DFT results

[r²SCAN] Fe3Se (Pmmn): ρ = 6.49 g/cm^3, decomposition energy (negative if stable) = 102 meV per atom, cohesive energy (E_coh) = 4.23 eV/atom, DOS at the Fermi level = 0.52 per eV per atom
[r²SCAN] Nb3ZnH (P42/mmc): ρ = 7.97 g/cm^3, decomposition energy (negative if stable) = 125 meV per atom, cohesive energy (E_coh) = 4.69 eV/atom, DOS at the Fermi level = 1.23 per eV per atom
[r²SCAN] Ag2CdSnSe4 (Pc): ρ = 5.64 g/cm^3, decomposition energy (negative if stable) = -12 meV per atom, cohesive energy (E_coh) = 2.94 eV/atom; vs expt.: Ag2CdSnSe4 (orthorhombic, Cmc21): density 5.821 g/cm³ (calculated from X-ray cell)
[r²SCAN] CaCo2O4 (Cmcm): ρ = 5.58 g/cm^3, decomposition energy (negative if stable) = 152 meV per atom, cohesive energy (E_coh) = 5.04 eV/atom
[r²SCAN] CaC (Cmcm): ρ = 1.92 g/cm^3, decomposition energy (negative if stable) = 42 meV per atom, cohesive energy (E_coh) = 5.04 eV/atom, DOS at the Fermi level = 0.22 per eV per atom
[r2SCAN+rVV10] Nb5SiSb2 (Cmcm): ρ = 8.29 g/cm^3, decomposition energy (negative if stable) = 178 meV per atom, cohesive energy (E_coh) = 5.87 eV/atom, DOS at the Fermi level = 0.57 per eV per atom
[r2SCAN+rVV10] ThPtHg (P-6m2): ρ = 15.35 g/cm^3, cohesive energy (E_coh) = 5.17 eV/atom, DOS at the Fermi level = 0.449 per eV per atom
[r²SCAN] Pd2Ga2O7 (C2/m): ρ = 5.37 g/cm^3, decomposition energy (negative if stable) = 17 meV per atom, cohesive energy (E_coh) = 4.25 eV/atom